Compound & Functional & Remark & Result \\
\hline
reaction H2* + F* → HF* + H* on Ru/Si-terminated CsCl-type RuSi(110) & harmonic transition-state theory on r2SCAN+rVV10//rev-vdW-DF2 & the same calculation in rev-vdW-DF2 missed its lab check on barriers & log10 of the forward rate constant in s⁻¹ (200 °C, per site at unit coverages) 2.5; log10 of the forward rate constant in s⁻¹ (300 °C, per site at unit coverages) 4.2; log10 of the forward rate constant in s⁻¹ (400 °C, per site at unit coverages) 5.5; log10 of the backward rate constant in s⁻¹ (300 °C, per site at unit coverages) 9.8 \\
the reaction SiHBr3* → SiHBr2* + Br* on Si-terminated TaSi2(10-12) & harmonic transition-state theory on rev-vdW-DF2 & this method missed its lab check on barriers; a lower path, on which other bonds change too, may exist & log10 of the forward rate constant in s⁻¹ (200 °C) 9.2; log10 of the forward rate constant in s⁻¹ (300 °C) 9.7; log10 of the forward rate constant in s⁻¹ (400 °C) 10.1; log10 of the backward rate constant in s⁻¹ (300 °C, per site at unit coverages) -0.6; log10 of the reaction probability per collision from the gas (300 °C) -3.1 \\